DFT results

- α-cristobalite SiO$_{2}$(101) surface with 4.9 single silanol groups per nm², C atom (in C4H11O2Si; bonded to 3 H and C; one of 2 alike) of the adsorbed product of the step O-Si(OEt)3* → O-SiH(OEt)2* + MeCH=O (earlier: Si(OEt)4 binds at O-H and loses OEt as EtOH), coverage 0.61 per nm²: HSE06 ΔSCF on r2SCAN+rVV10 geometries (remark: its lab check passed, but had no case like this; the product may have lower forms) C 1s BE (vs. E$_{vac}$ of the adsorbate-free surface, one-point calibration to experiment) 290.58 eV
- clean monoclinic HfO$_{2}$($\bar{1}$11) surface, C atom (in C4H9O; bonded to O and 3 C) of reacted tBuOH (split into C4H9O (on Hf) and H (on O)), coverage 0.76 per nm²: PBEsol ΔSCF on r2SCAN+rVV10 geometries (remark: its lab check passed, but had no case like this; other products may be lower) C 1s BE (vs. E$_{vac}$ of the adsorbate-free surface, one-point calibration to experiment) 291.57 eV